Simulation summary

Crystal	Space group	System	Functional	Remark	Result
bare Ru(0001)	-	F atom (bonded to Ta; F-Ta 1.88 Å) of intact adsorbed TaF5, coverage 0.99 per nm²	RPBE ΔSCF on r2SCAN+rVV10 geometries	not checked against measurements; a charge-transfer final state, so the main line may lie higher	core-level F 1s binding-energy shift (relative to F bonded to Ta in gaseous TaF5, a mean over 5 such atoms, after adding the adsorbate-free surface's work function) -3.97 eV
tungsten on the Ru sublattice at the Σ3 (111)[1$\bar{1}$0] symmetric tilt grain boundary in RuAl with the CsCl structure	-	boundary loaded with 1.62 solute atoms per nm²	PBEsol + Landauer transport	the same calculation in r2SCAN missed its lab check on pure metals' clean boundaries; may not be converged	specific resistance added to the clean boundary's 0.1 fΩ m²; specific resistance 1.60 fΩ m²; mean electron reflection probability 69.0 %; Landauer conductance per area 0.4312 ×10¹⁵ S/m²
SiH$_{3}$-elimination step cyclo[C(CH$_{3}$)(SiH$_{3}$)CHCHCHCH]* → (MeCp)* + SiH$_{3}$* on an Si-terminated ZrSi$_{2}$(021) slab (cell axes ordered c < a < b)	-	-	harmonic transition-state theory on r2SCAN+rVV10//rev-vdW-DF2	the same calculation in rev-vdW-DF2 missed its lab check on barriers	log10 of the forward rate constant in s⁻¹ (200 °C) 6.9; log10 of the forward rate constant in s⁻¹ (300 °C) 8.0; log10 of the forward rate constant in s⁻¹ (400 °C) 8.8; log10 of the backward rate constant in s⁻¹ (300 °C, per site at unit coverages) -3.4; log10 of the reaction probability per collision from the gas (300 °C) 0.0
Al$_{0.25}$Ga$_{0.75}$N(0001) with an overlayer of Al$_{2}$O$_{3}$	-	N atom (bonded to 2 Ga at 1.87 to 1.98 Å and 2 Al at 1.92 to 1.94 Å; 3.3 Å from the defect's centre; 4.1 Å into the Al0.25Ga0.75N from the interface at the Ga face (0001) of Al0.25Ga0.75N) at an N vacancy (charge +3; 4.0 Å into the Al0.25Ga0.75N from the interface at the Ga face (0001) of Al0.25Ga0.75N) in a stack	PBEsol ΔSCF on HSE06 geometries	atoms' shifts narrowly missed their lab check; one small model of the interface; the glass has partly ordered	core-level N 1s binding-energy shift (relative to the mean line inside the Al0.25Ga0.75N without the defect) 1.19 eV; initial-state part of the N 1s shift (relative to the mean line inside the Al0.25Ga0.75N without the defect) 1.17 eV; final-state (screening) part of the N 1s shift (relative to the mean line inside the Al0.25Ga0.75N without the defect) 0.02 eV
Ge(110), with one H on each top Ge atom	-	etch step (*Ge)(*GeH)GeCl2 → the surface without it + GeCl2(g) (GeCl2 leaving; once the site has reacted with 1 HCl), 1.36 nm² cell	r2SCAN+rVV10	so low a frequency is only rough	lower bound on the transition state's imaginary frequency 108 cm-1
oxidative-addition channel of the gas-phase Rh(acac)(CO) + H$_{2}$S reaction leading to RhH(acac)(SH)(CO)	-	acac: acetylacetonate	ωB97X-D3(BJ)	-	Hirshfeld charge on the Rh in the product 0.39 e
rutile (TiO$_{2}$)	-	Ga–H complex (Ga$_\text{Ti}$–H$_\text{i}$), C1 geometry, q = 0	r2SCAN meta-GGA	the perfect host has unstable modes in r2SCAN	bond length H-O (at the defect) 0.976 Å; distance H···O (to the nearest acceptor that the defect's H faces) 2.116 Å; net spin moment 0 μB
Rh	Fm$\bar{3}$m	atomic fluorine adsorbed on the (111) surface, unreconstructed vicinal (332), close-packed B-type steps (triangular microfacet), terrace width 12.3 Å, one F per 8.0 Å of step length, F at a step site bound to 1 step-edge Rh	DFT (PBEsol)	not checked against measurements; on a coarse k-mesh; may be a saddle	energy above its best site at the step 0.17 eV
aqueous cleavage of the Si-O bond of SiF3-OAl(OH)3⁻ (a cluster model of a silicate of Al) by HF with H3O⁺	-	extra explicit H2O: 3, etchant: 1 mol/L, preassociated, mechanism: associative	LC-ωPBE-D3(BJ)/SMD//B3LYP-D4	this method missed its lab check; includes the metal's uptake of water; the metal may hold too few waters; forms with a further bridge, which can be much lower, were left out	Gibbs energy of the third intermediate relative to the separated reactants (adduct, 25 °C) -44.3 kJ/mol; Gibbs energy of the fourth intermediate relative to the separated reactants (adduct, 25 °C) -62.7 kJ/mol; Gibbs energy of the fifth transition state relative to the separated reactants (Si-O breaks, 25 °C) -17.2 kJ/mol; Gibbs energy of the product complex relative to the separated reactants (25 °C) -27.7 kJ/mol
the reaction NiCp(NO)* → Ni(Cp)* + NO* on Si-terminated NiSi2(111) precovered with 5.2 I per nm²	-	1.15 nm² cell	harmonic transition-state theory on RPBE//rev-vdW-DF2	may be too fast, as any rise to the separated fragments isn't counted	log10 of the reaction probability per collision from the gas (300 °C, if the layer doesn't block it) -20.5
amorphous phase of In-Ga-Zn-O with 4:1:1 cation stoichiometry	-	O atom (bonded to 1 In and 3 Zn; 2.69 Å from the defect) at an O vacancy (charge +2; the missing O was bonded to 3 In and 2 Zn; nearest metals In at 2.3 Å, Zn at 2.5 Å, In at 2.5 Å, Zn at 2.5 Å and In at 2.6 Å)	LAK on r2SCAN geometries	such values missed their lab check; a learned potential made the glass; includes a lasting rearrangement of the glass	quadrupole coupling C_Q of ¹⁷O 2.70 MHz
clean (10$\bar{1}$0)-oriented AlN surface	-	N atom (in C9H24HfN3; bonded to 2 C and Hf, and to Al of the surface; one of 2 alike) of reacted Hf(NEtMe)4 (split into C9H24HfN3 (on Al and N) and C3H8N (on Al)), coverage 0.59 × 10¹⁴ cm⁻²	r2SCAN on r2SCAN+rVV10 geometries	other products may be lower	Bader charge of N (ground state) -1.44 e; Bader charge of N (with the core hole, counting its charge) -1.29 e; adsorbate's gain of Bader electrons with the core hole (which overstates the charge transfer) 0.21; range of the initial-state N 1s shifts over the like atoms (highest less lowest) 0.10 eV
V_O–2H complex near the interface of a-SiO$_{2}$ on a-InGaZnO$_{4}$	-	z = 5.6 Å into amorphous SiO$_{2}$, with z = 0 at interface 2	r2SCAN meta-GGA	one site in one model; a metastable level in HSE06; the same calculation in HSE06 missed its lab check	transition level above valence band of amorphous InGaZnO4 (+2/0) 0.78 eV
bulk solid SnF$_{4}$	I4/mmm	etch reaction SnF4(s) + 2 NMe3(g) → SnF4(NMe3)2(g)	HSE06-D3(BJ)//r2SCAN+rVV10	only r2SCAN+rVV10 has a lab check's verdict	overall reaction energy per atom removed -0.93 eV
SiC	P63mc	cleavage through a sheet of interstitial H in the (0001) plane, 4H polytype, 6.1 H per nm² or 1 per 2 primitive cells of the plane, neutral cell, cut between atomic planes 1.89 Å apart, with Si outermost on one side and C on the other	r2SCAN meta-GGA	-	rigid separation energy (at a rigid opening of 0.25 Å) 0.332 J/m²; rigid separation energy (at a rigid opening of 0.45 Å) 0.828 J/m²; rigid separation energy (at a rigid opening of 0.5 Å) 0.961 J/m²; rigid separation energy (at a rigid opening of 0.65 Å) 1.354 J/m²; rigid separation energy (at a rigid opening of 0.9 Å) 1.946 J/m²; rigid separation energy (at a rigid opening of 1.4 Å) 2.767 J/m²
amorphous In-Ga oxide (In:Ga = 1:1)	-	O atom (bonded to 3 In and 1 Ga; to 2 In and 1 Ga without the defect; 2.12 Å from the defect) at an O vacancy (charge +2; the missing O was bonded to 4 In; nearest metals In at 2.1 Å, In at 2.2 Å, In at 2.2 Å, In at 2.2 Å and Ga at 3.4 Å)	HSE06 on r2SCAN geometries	such values missed their lab check; a learned potential made the glass	quadrupole coupling C_Q of ¹⁷O 3.44 MHz
abstraction Ru(CH2CHCHCH2)(PhEt)(g) + Br(g) → Ru(cyclo[C(CHCH$_{3}$)CHCHCHCHCH])(CH$_{2}$CHCHCH$_{2}$)(g) + HBr(g)	-	PhEt: ethylbenzene	transition-state theory with Eckart tunneling on r2SCAN-D4//ωB97X-D3(BJ)	not checked against measurements; the pair may be trapped as a complex	log10 of the rate constant in cm³ molecule⁻¹ s⁻¹ (100 °C, high-pressure limit) -9.5; log10 of the rate constant in cm³ molecule⁻¹ s⁻¹ (200 °C, high-pressure limit) -9.5; log10 of the rate constant in cm³ molecule⁻¹ s⁻¹ (300 °C, high-pressure limit) -9.5; log10 of the rate constant in cm³ molecule⁻¹ s⁻¹ (400 °C, high-pressure limit) -9.4
SnS$_{2}$-supported SnSSe layer (S-Sn-Se bottom to top) under the AbC AbC → AbC BcA sliding transition	-	sites labeled bottom to top, uppercase for anions and lowercase for cations, strained to the same lattice parameter	r2SCAN+rVV10	not checked against measurements	interlayer binding energy (in AbC AbC stacking) 15.61 meV/Å²; sliding barrier (out of AbC AbC stacking) 21.55 meV per unit cell; sliding barrier per area (out of AbC AbC stacking) 1.823 meV/Å²; sliding barrier (out of AbC BcA stacking) 11.64 meV per unit cell; peak interlayer shear stress (out of AbC AbC stacking) 396 MPa
first intermediate in the aqueous cleavage of the Si-N bond of Si(OSiH3)(NH2)2-NHSiH3 (a cluster model of silicon oxynitride) by water (helped by NH3)	-	3 further explicit waters, etchant at 1 mol/L, associative path; at this point: adduct	B3LYP-D4/C-PCM	-	Si-N distance (bond to the leaving group) 1.739 Å
O in-diffusion at the Ni-terminated δ-Ni$_{2}$Si(100) surface	-	b < a < c setting, 1.9 O/nm², from the most stable surface site to the most stable site within 2.15 Å of the surface	rev-vdW-DF2	not checked against measurements	overall barrier (without zero-point energy) 2.47 eV; zero-point correction to the barrier -0.04 eV; rate prefactor (300 °C) 5.7e+12 s⁻¹
gas-phase protolysis Ti(CH3)2Cp2 + HI → Ti(CH3)Cp2I + CH4	-	-	r2SCAN-D4//ωB97X-D3(BJ)	the same calculation in ωB97M-V missed its lab check on activation energies	transition-state enthalpy at 298 K (relative to the separated reactants, singlet path, step 2 of 2) -54.9 kJ/mol
amorphous phase of In-Ga-Zn-O with 1:3:6 cation stoichiometry	-	O atom (bonded to 1 Ga and 2 Zn; 3.37 Å from the defect) at an O vacancy holding one H (charge +1; as H on metal; the missing O was bonded to 1 Ga and 3 Zn; nearest metals Ga at 1.7 Å, Zn at 2.0 Å, Zn at 2.1 Å, Zn at 2.6 Å and Zn at 3.4 Å)	r2SCAN meta-GGA	such values missed their lab check; a learned potential made the glass; the sign means little, as η is near 1	quadrupole coupling C_Q of ¹⁷O -5.15 MHz; field-gradient asymmetry η 0.99
aqueous deprotonation with ligand loss [Y(C$_{6}$H$_{4}$O$_{2}$)(H$_{2}$O)$_{7}$]⁺ → [Y(C$_{6}$H$_{4}$O$_{2}$)(OH)(H$_{2}$O)$_{5}$] + H$_{2}$O + H⁺	-	ligand, in any protonation state: catecholate	ωB97M-V/SMD//B3LYP-D4 with no outer waters and a literature proton hydration energy	this method missed its lab check; the method's mean absolute error on like measurements is 4.1 log units	pKa at 25 °C 7.3; standard Gibbs energy of reaction at 25 °C 41.9 kJ/mol
C on Si's site near the interface of SiO2 on 4H-SiC(1-100)	-	0.3 Å into the 4H-SiC from interface 2, at a site bonded to 3 C + 1 O	HISS	one site in one model; a metastable level in HSE06; the same calculation in HSE06 missed its lab check	transition level above valence band of 4H-SiC (+1/0) 0.57 eV
Si$_{3}$H$_{8}$(ads) → SiH$_{3}$SiH$_{2}$(ads) + SiH$_{3}$(ads) on the Si-terminated (111) surface of CoSi$_{2}$ at a CO precoverage of 3.6 nm⁻²	-	slab cell with a surface area of 1.12 nm²	harmonic transition-state theory on optB88-vdW//rev-vdW-DF2	the same calculation in rev-vdW-DF2 missed its lab check on clean surfaces' barriers	log10 of the forward rate constant in s⁻¹ (200 °C) 1.2; log10 of the forward rate constant in s⁻¹ (300 °C) 3.0; log10 of the forward rate constant in s⁻¹ (400 °C) 4.2; log10 of the reaction probability per collision from the gas (300 °C, if the layer doesn't block it) -8.4
SiH2CH3 adsorbed on Ni/Si-terminated NiSi(111) precovered with 6.9 Cl per nm²	-	1.16 nm² cell	rev-vdW-DF2	this method missed its lab check on clean surfaces	formation energy (against CH4(g), SiH4(g) and H2(g)) -0.40 eV; change in adsorption energy from the clean surface (positive if weaker) 0.33 eV
TiN	Fm$\bar{3}$m	[11$\bar{2}$]-oriented open step on the nitrogen-terminated (111) face, step one layer high on the unreconstructed (7 11 9) vicinal surface (terrace width 13.4 Å), edge termination ranked second in PBEsol energy at midway μ, least-coordinated atom N, 2-fold, same composition as bulk and terraces	DFT (PBEsol)	the same calculation in r2SCAN+rVV10 missed its lab check; may include a rearrangement that the flat terrace's cell can't make; the unreconstructed terrace may be unstable against steps	step formation energy per period 963 meV; step formation energy per length 186.8 meV/Å
hydroxylated (0001) surface of wurtzite ZnO with 5.6 bridging OH groups per nm²	-	Cl atom (bonded to Si, and to Zn of the surface) of intact adsorbed SiH2Cl2, coverage 0.92 × 10¹⁴ cm⁻²	r2SCAN ΔSCF on r2SCAN+rVV10 geometries	its lab check passed, but had no case like this; the slab has an unscreened polarization field; the slab's own field lowers the top's lines by roughly 0.2 eV against the substrate's; at best metastable, as a reacted form is lower; a bond of the surface opens	core-level Cl 2p3/2 binding energy (from the vacuum level of the adsorbate-free surface, calibrated to one measured line) 203.10 eV
amorphous Zn2SiO4	-	reaction Zn-O + H2 → Zn-H + H-O of one molecule with one Zn-O bond, at one 2.01 Å bond picked for a low product, with the attacked Zn bonded to 5 O, and the leaving O to 1 Si and 2 Zn at angles of 95° and 140° to the bond	PBE0-D3(BJ) on r2SCAN+rVV10 geometries	a learned potential made the glass; reducing the cations instead may be far more favourable	computed gap of the cell at Γ (at the transition state) 4.93 eV; computed gap of the cell at Γ (in the product) 4.91 eV
orthorhombic Hf0.5Zr0.5O2 between TiN(111) electrodes with 5.6 more O per nm²	-	added C atom (bonded to 6 Ti at 2.05 to 2.10 Å; 1.1 Å into the electrode from the electrode's outer plane that the polarization points towards) at C on N's site (1.1 Å into the electrode from the electrode's outer plane that the polarization points towards) in a stack	r2SCAN ΔSCF	atoms' shifts narrowly missed their lab check; one small model of the interface; the oxide has a head-to-head domain wall	core-level C 1s binding energy (from the Fermi level, calibrated to one measured line) 282.46 eV
CH$_{2}$C_ad → CHC_ad + H_ad on the (010) facet of ScSi terminated by both Sc and Si (axis lengths c < a < b)	-	-	RPBE//rev-vdW-DF2	not checked against measurements	reaction energy (each species adsorbed separately) 0.14 eV
the reaction MoO2Br2* → MoO2Br* + Br* on Mo(321) precovered with 10.8 H per nm²	-	1.11 nm² cell	RPBE//rev-vdW-DF2	the layer rearranges into a higher form than its reference, and a lower one may exist; the clean surface's value is doubtful	energy of the transition state less that on the clean surface, both relative to the gas 1.75 eV